Computed values

Within r²SCAN, tetragonal Ni2SrSb2 (I4/mmm, No. 139) (r2SCAN lattice parameters and atomic positions) is found to have a resistivity–mean free path product for transport along a, constant-λ approximation of 15.6 ×10⁻¹⁶ Ω m², a c-axis ρ₀λ figure of merit in the constant-mean-free-path approximation of 12.7 ×10⁻¹⁶ Ω m² and a ρλ product (constant mean free path, from the direction-averaged conductivity) of 14.5 ×10⁻¹⁶ Ω m².
Within r2SCAN with spin–orbit coupling, tetragonal PtBaGe3 (I4mm, No. 107) (r2SCAN lattice parameters and atomic positions) is found to have a resistivity–mean free path product for transport along a, constant-λ approximation of 17.6 ×10⁻¹⁶ Ω m², a c-axis ρ₀λ figure of merit in the constant-mean-free-path approximation of 22.1 ×10⁻¹⁶ Ω m² and a ρλ product (constant mean free path, from the direction-averaged conductivity) of 18.9 ×10⁻¹⁶ Ω m².